Calculated properties

crystal & space group & system & theory & remark & volume [Å³/atom] \\
\hline
PdGaSn & F-43m & - & GGA-PBEsol & - & 20 \\
Cs$_3$RbC$_4$N$_4$ & Fmm2, No. 42 & - & MACE-MPA-0 (machine-learned potential) & - & 30 \\
MnCuAl$_2$ & P4/mmm, No. 123 & - & PET-OMat-S (machine-learned potential) & doubtful: it relaxed to a cell whose proportions differ from the given one's by over 8% & 13 \\
BClBrI & P2$_1$/m, No. 11 & at 2 GPa & SCAN+rVV10 & - & 27 \\